Computed values

r2SCAN+rVV10 gives orthorhombic S₃SeSn₃ in #63 a mean Bader basin volume (Sn) of 19.4 Å³, a mean Bader basin volume (Se) of 36.2 Å³ and a mean Bader basin volume (S) of 26.5 Å³.
r²SCAN gives monoclinic CrFHoO₄ in #12 (remark: 4f levels left out) an energy above hull of 0.0 meV/atom and a density of 4.85 g/cm³.
r2SCAN+rVV10 gives orthorhombic C₁₀H₁₆B₂Cl₆P₂ in #36 a distance to the next valence band of 0.00 eV.
r2SCAN+rVV10 gives monoclinic C₆H₄CuN₆O₂ in #11 an effective density of valence states at 300 K of 4.1e+20 per cm³ and a distance to the next valence band of its spin of 0.00 eV.
r2SCAN+rVV10 gives tetragonal Ag₂SbSe₄Sn in #139 a reflectance (450 nm) of 53 %, a reflectance (550 nm) of 56 %, a reflectance (633 nm) of 58 % and a reflectance (650 nm) of 59 %.
r²SCAN predicts that tetragonal Ge₂MnO₈Pa in #119 has a mean spins with what they induce (Mn) of 3.99 μB.
r²SCAN gives monoclinic P₂S₃Sc₆ in #12 (remark: metallic, and in good metals electrons carry most of the heat) a bulk over shear modulus of 1.54, a longitudinal sound speed of 7.10 km/s, a transverse sound speed of 4.19 km/s, a mean sound speed of 4.64 km/s, a Debye temperature of 516 K and a minimum lattice thermal conductivity of 1.2 W/(m K).
r²SCAN gives Fe3Ni in I4/mmm a colour CIELAB (L*) of 82, a colour CIELAB (a*) of 1, a colour CIELAB (b*) of 1 and a colour CIELAB (C*) of 2.